First-principles data

Within RPBE at r2SCAN's lattice, P_In in InP (charge 0, C3v symmetry, local vibrational mode: the highest of 6, 2-fold degenerate) is found to have a harmonic wavenumber (64-site cell, one k-point) of 393 cm-1.

Within HISS, S on O's site near the interface of amorphous HfO2 on monolayer MoS2 (0.9 Å into the amorphous HfO2 from interface 2, at a site bonded to 3 Hf, Fermi level at the VBM of monolayer MoS2, against orthorhombic S8 and O2 molecules) (remark: one site in one model; a nearby site is lower; a lower state of another sort isn't counted; includes a wider rearrangement of the stack; not checked against measurements) is found to have a formation energy (charge +2) of -0.63 eV.